| Crystal | Symmetry | measured | Functional | Result |
|---|---|---|---|---|
| potassium hexafluorotitanate | No. 164 | density = 3.012 g/cm³ (trigonal, 288 K) | r2SCAN+rVV10 | crystallographic density Dx 3.17 g cm⁻³; decomposition energy (negative if stable) -83 meV per atom; cohesive energy Ec 4.92 eV atom⁻¹ |
| strontium diazenide | No. 139 | - | rev-vdW-DF2 | crystallographic density Dx 4.26 g cm⁻³; decomposition energy (negative if stable) 8 meV per atom; DOS(EF) 0.50 per eV per atom |
| scandium aluminate | No. 185 | ScAlO3 (perovskite, Pnma): density = 4.28 g/cm³ | DFT (r2SCAN) | crystallographic density Dx 3.89 g cm⁻³; cohesive energy Ec 6.80 eV atom⁻¹ |
| cesium hexafluorobromate | No. 148 | - | DFT (r2SCAN) | crystallographic density Dx 3.78 g cm⁻³; decomposition energy (negative if stable) -68 meV per atom; cohesive energy Ec 2.50 eV atom⁻¹ |
| cubic magnesium silicide | - | density = 2 g/cm³ (300 K, X-ray) | DFT (r2SCAN) | crystallographic density Dx 2.00 g cm⁻³; decomposition energy (negative if stable) -85 meV per atom; cohesive energy Ec 2.90 eV atom⁻¹ |
| PdGe2 | Pnnm | - | DFT-PBEsol | crystallographic density Dx 8.07 g cm⁻³; DOS(EF) 0.35 per eV per atom |
| Ba2ZnUO6 | No. 225 | - | DFT (r2SCAN) | crystallographic density Dx 7.56 g cm⁻³; decomposition energy (negative if stable) 5 meV per atom; cohesive energy Ec 5.83 eV atom⁻¹ |
| Cd7In2Te10 | No. 5 | - | r2SCAN+rVV10 | crystallographic density Dx 5.73 g cm⁻³; decomposition energy (negative if stable) 15 meV per atom; cohesive energy Ec 2.57 eV atom⁻¹ |
| BaSiN2 | No. 64 | - | DFT (LDA) | crystallographic density Dx 5.52 g cm⁻³ |
| AgCu3Ga6O9 | P21/m | - | DFT (r2SCAN) | crystallographic density Dx 6.67 g cm⁻³; decomposition energy (negative if stable) 49 meV per atom; cohesive energy Ec 4.61 eV atom⁻¹; DOS(EF) 0.07 per eV per atom |
| CaAlNbO5 | No. 9 | - | DFT (r2SCAN) | crystallographic density Dx 3.96 g cm⁻³; cohesive energy Ec 6.50 eV atom⁻¹ |
| HoCuAgIn | No. 129 | - | DFT (r2SCAN) | crystallographic density Dx 9.78 g cm⁻³; decomposition energy (negative if stable) 23 meV per atom; DOS(EF) 0.32 per eV per atom |
| SrMg2Ag | No. 63 | - | DFT (r2SCAN) | crystallographic density Dx 3.74 g cm⁻³; decomposition energy (negative if stable) -4 meV per atom; cohesive energy Ec 2.22 eV atom⁻¹; DOS(EF) 0.52 per eV per atom |
| K2Na2Li2Te5 | No. 44 | - | DFT (r2SCAN) | crystallographic density Dx 3.73 g cm⁻³; decomposition energy (negative if stable) 62 meV per atom; cohesive energy Ec 2.64 eV atom⁻¹ |
| TiGe2O6 | No. 162 | - | DFT (r2SCAN) | crystallographic density Dx 5.57 g cm⁻³; decomposition energy (negative if stable) 68 meV per atom; cohesive energy Ec 5.53 eV atom⁻¹ |
| Ta3Au7Cd6 | No. 123 | - | DFT (LDA) | crystallographic density Dx 15.36 g cm⁻³; DOS(EF) 0.36 per eV per atom |
| Pb3Po2Se | P-3m1 | - | r2SCAN+rVV10 | crystallographic density Dx 9.20 g cm⁻³; decomposition energy (negative if stable) 16 meV per atom; cohesive energy Ec 3.25 eV atom⁻¹ |
| SnAsBr | No. 164 | - | r2SCAN+rVV10 | crystallographic density Dx 4.78 g cm⁻³; cohesive energy Ec 3.01 eV atom⁻¹ |
| LiMgPt2 | No. 194 | - | DFT-PBE | crystallographic density Dx 11.46 g cm⁻³; decomposition energy (negative if stable) 183 meV per atom; cohesive energy Ec 4.10 eV atom⁻¹; DOS(EF) 0.46 per eV per atom |
| SrGaN | No. 129 | - | DFT (r2SCAN) | crystallographic density Dx 5.08 g cm⁻³; decomposition energy (negative if stable) 22 meV per atom; cohesive energy Ec 3.86 eV atom⁻¹; DOS(EF) 0.17 per eV per atom |
| NaCl-type zirconium monosulfide | - | - | DFT (r2SCAN) | crystallographic density Dx 5.74 g cm⁻³; cohesive energy Ec 5.88 eV atom⁻¹; DOS(EF) 0.658 per eV per atom |
| ZrTi2 | No. 191 | - | DFT-PBEsol | crystallographic density Dx 5.55 g cm⁻³; DOS(EF) 1.12 per eV per atom |
| LaCuSb2 | P4/nmm | - | DFT-PBEsol | crystallographic density Dx 7.72 g cm⁻³; DOS(EF) 0.34 per eV per atom |
| YB2C2 | Pmmm | - | DFT (r2SCAN) | crystallographic density Dx 4.32 g cm⁻³; decomposition energy (negative if stable) 157 meV per atom; DOS(EF) 0.15 per eV per atom |